[DFT (LDA)] Hg2CuTi-type Ti2CoSi, -2% biaxial strain in the (001) plane: V/N = 12.6 Å3/atom
[PET-OMat-S (machine-learned potential)] intermetallic Ti2WMoAl12 (P4/mmm, tetragonal): V/N = 15.4 Å3/atom
[DFT-PBE] cadmium mercury telluride (Cd3Hg2Te5) (R3m, rhombohedral), +1% biaxial strain in the (100) plane: V/N = 36.9 Å3/atom
[DFT-PBE] PbSnO2Te (I4mm): V/N = 21.1 Å3/atom